DFT results

According to HSE06 hybrid DFT, an O-vacancy defect near the HfO₂(100) (orthorhombic)/SiO₂ (amorphous) interface (0.4 Å into the orthorhombic HfO2 from interface 2, at a site bonded to 2 Hf) (remark: one site in one model; shallow levels aren't counted) has a thermodynamically stable charge state at EF = E_VBM of orthorhombic HfO₂ of 2 e and a stable charge state (EF at CBM of orthorhombic HfO₂) of -2 e.